Computed values

1. CaMg2CuAu4 (R-3m): r²SCAN interband ε2 (3 eV) 8.0, interband ε2 (5 eV) 3.4
2. Sr2CrZrO6 (I4/m): r2SCAN+U bulk over shear modulus 1.76, longitudinal sound speed 7.44 km/s, transverse sound speed 4.23 km/s, mean sound speed 4.70 km/s, Debye temperature 603 K, minimum lattice thermal conductivity 1.6 W/(m K)
3. Gd3Pd6Sb5 (Pmmn), 121Sb Mössbauer spectrum: r²SCAN mean isomer shift against InSb 1.41 mm/s
4. Pd8In2S (P4/mmm): r²SCAN unscreened plasma energy of free electrons 3.03 eV, least unscreened plasma energy over polarisations 2.73 eV, plasmonic quality −ε1/ε2 at 633 nm 0.38, sunlight absorbed by an opaque piece 36 %, daylight through a 10 nm film 22 %, width of hyperbolic range 0.00 eV